{"formula": "(0001) rhombohedral Co₃Ga₂Al₂ surface", "sg": "R3̄m", "case": "12.8-Å-thick slab", "xc": "HISS", "remark": "doubtful: it includes the strain energy of another functional's geometry", "surface energy [J/m²]": 1.67}
{"formula": "(100) tetragonal Mg₂LaPd₂ surface", "sg": "I4/mmm", "case": "10.3-Å-thick slab", "xc": "rVV10", "remark": "doubtful: it includes the strain energy of another functional's geometry", "surface energy [J/m²]": 1.11}
{"formula": "In2Al2AsSb3", "sg": "P3m1", "case": "(11-20) surface, 8.8 Å film", "xc": "r2SCAN", "surface energy [J/m²]": 0.47}
{"formula": "(110) tetragonal NiCuAl surface", "sg": "I4mm", "case": "10.3-Å-thick slab", "xc": "LDA", "remark": "doubtful: it includes the strain energy of another functional's geometry", "surface energy [J/m²]": 2.02}